DFT results

r²SCAN+rVV10 run on Ba₂As (Cmce, #64) finished: Ba–As nearest-neighbor distance = 3.23 angstrom
r²SCAN+rVV10 run on AgBa₄SbI₂ (P2/m, #10) finished: Ba–Ag nearest-neighbor distance = 3.35 angstrom, Ba–Sb nearest-neighbor distance = 3.41 angstrom, Ba–I nearest-neighbor distance = 3.61 angstrom